Simulation summary

wurtzite AlN (space group P63mc), B on Al's site next to interstitial H, net spin 1 μB at charge 0 and 0 μB at charge -1, in a metastable form at charge 0 by hybrid DFT (HSE06) (remark: one charge is never the lowest (negative U)) → mass-weighted displacement ΔQ between the charge states (0/-1) 1.21 amu^½ Å, largest displacement of an atom between the charge states (0/-1) 0.13 Å